DFT (PBE) predicts that Ge3NiP3 (P21) has an average volume per atom of 17.7 Å3/atom.

DFT (PBEsol) predicts that Ca3La3Sn2 (Pmmm, No. 47) (-4.5% biaxial strain parallel to (001), zero out-of-plane strain) has a calculated bandgap energy of 0.00 eV.

DFT (PBE) predicts that Cu2NI (I-4m2, No. 119) (at p = 6 GPa) has an electronic density of states near the Fermi level (within about 0.2 eV) of 0.634 states/eV per atom and an average electron speed at the Fermi level of 3.576 10⁵ m/s.

PBE+D3(BJ) gives KYInTaO6 (P4mm, No. 99) (remark: doubtful) a hole effective mass (harmonic mean over directions) of 1.786 mₑ.